Computed values

When orthorhombic LiAg2SbS4 (Pmn21) is calculated with r2SCAN meta-GGA, the magnetization M is 0.00 μ_B/atom. When cubic Sc3HfN4 (Pm-3m) is calculated with DFT (PBEsol), the magnetization M is 0.00 μ_B/atom. We ran r2SCAN meta-GGA on ZnSb2 (Pna21) and found that its magnetization M is 0.00 μ_B/atom. When monoclinic SrW2O6 (C2/m) is calculated with r2SCAN+U (remark: the magnetic order is undecided), the magnetization M is 0.22 μ_B/atom.